cubic Ta (#229), Nb randomly substituted for Ta, 6.0 per 100 lattice sites by DFT-PBEsol → typical Nb–Nb NN distance 3.59 Å, typical shortest Nb–Ta distance for each Nb atom 2.82 Å, typical Ta–Ta NN distance 2.83 Å
cubic NiAl (#221), Nb randomly substituted for Al, 2.8 per 100 lattice sites, or 6% of the Al sites, begun with parallel moments by DFT-PBEsol → typical Nb–Nb NN distance 4.50 Å, typical shortest Nb–Al distance for each Nb atom 2.87 Å, typical shortest Nb–Ni distance for each Nb atom 2.52 Å, typical Al–Al NN distance 2.85 Å, typical shortest Al–Ni distance for each Al atom 2.47 Å, typical Ni–Ni NN distance 2.84 Å